| compound | case | functional | remark | potential energy (relative to the slab at rest and the projectile far away) [eV] |
|---|---|---|---|---|
| Si(100)-(2×1), with one Cl on each dimer atom | one impact of a neutral 25 eV Ar atom, incident along the normal, on a line that passes 1.91 Å from Si 1.2 Å below the top and 0.14 Å from Si 2.5 Å below the top, slab at 0 K, at the moment of the greatest force on the projectile | PBEsol on r2SCAN geometries | not checked against measurements; one trajectory, not a mean | 13.03 |